| Compound | Space group | Method | Result |
|---|---|---|---|
| Cu3Pt4Pd2 | No. 156 | r2SCAN meta-GGA | average net Bader charge per Pd atom -0.07 e; average net Bader charge per Pt atom -0.20 e; average net Bader charge per Cu atom 0.31 e |
| PuHg2Cl8 | No. 2 | r²SCAN+rVV10 | average net Bader charge per Hg atom 0.94 e; average net Bader charge per Pu atom 2.26 e; average net Bader charge per Cl atom -0.52 e |
| InYTe2 | No. 10 | r²SCAN+rVV10 | average net Bader charge per Y atom 1.84 e; average net Bader charge per In atom 0.54 e; average net Bader charge per Te atom -1.19 e |
| CsTlSiSe3 | P-1 | r²SCAN+rVV10 | average net Bader charge per Cs atom 0.81 e; average net Bader charge per Tl atom 0.54 e; average net Bader charge per Si atom 2.21 e; average net Bader charge per Se atom -1.19 e |
| Pt3Mo | No. 139 | r2SCAN meta-GGA | average net Bader charge per Mo atom 1.25 e; average net Bader charge per Pt atom -0.42 e |
| Ba4Se3S | No. 47 | r²SCAN+rVV10 | average net Bader charge per Ba atom 1.45 e; average net Bader charge per Se atom -1.44 e; average net Bader charge per S atom -1.48 e |
| NaBaAsS3 | P21/c | r²SCAN+rVV10 | average net Bader charge per Na atom 0.86 e; average net Bader charge per Ba atom 1.50 e; average net Bader charge per As atom 0.79 e; average net Bader charge per S atom -1.05 e |
| Al2Rh2Mg | No. 127 | r2SCAN meta-GGA | average net Bader charge per Mg atom 1.58 e; average net Bader charge per Rh atom -2.56 e; average net Bader charge per Al atom 1.76 e |
| Pd2YCaSi4 | No. 38 | r2SCAN meta-GGA | average net Bader charge per Ca atom 1.40 e; average net Bader charge per Y atom 1.74 e; average net Bader charge per Pd atom -1.32 e; average net Bader charge per Si atom -0.12 e |
| Ru6LaCaB4 | No. 47 | r2SCAN meta-GGA | average net Bader charge per Ca atom 1.33 e; average net Bader charge per La atom 1.41 e; average net Bader charge per Ru atom -0.25 e; average net Bader charge per B atom -0.31 e |
| AuPd2Sr6 | No. 162 | r2SCAN meta-GGA | average net Bader charge per Sr atom 1.11 e; average net Bader charge per Pd atom -2.10 e; average net Bader charge per Au atom -2.47 e |
| GeH2SI2 | No. 36 | r²SCAN+rVV10 | average net Bader charge per Ge atom 0.77 e; average net Bader charge per H atom 0.07 e; average net Bader charge per S atom -0.02 e; average net Bader charge per I atom -0.45 e |
| Rh3Pt | Pm-3m | r2SCAN meta-GGA | average net Bader charge per Rh atom 0.10 e; average net Bader charge per Pt atom -0.30 e |
| HgNaCs2Cl5 | No. 36 | r²SCAN+rVV10 | average net Bader charge per Cs atom 0.86 e; average net Bader charge per Na atom 0.87 e; average net Bader charge per Hg atom 0.93 e; average net Bader charge per Cl atom -0.71 e |
| SrCaB5O9Cl·H2O | P1 | r2SCAN meta-GGA | average net Bader charge per Sr atom 1.71 e; average net Bader charge per Ca atom 1.67 e; average net Bader charge per H atom 0.62 e; average net Bader charge per B atom 2.43 e; average net Bader charge per O atom -1.60 e; average net Bader charge per Cl atom -0.80 e |
| Zn3AgBa2Sb4 | No. 115 | r²SCAN+rVV10 | average net Bader charge per Ba atom 1.32 e; average net Bader charge per Ag atom -0.23 e; average net Bader charge per Zn atom 0.16 e; average net Bader charge per Sb atom -0.72 e |